Simulation summary

formula & space group & theory & cell volume per atom [Å^3/atom] \\
\hline
orthorhombic CsBaPS₄ & Pnma & DFT-r2SCAN & 29.3 \\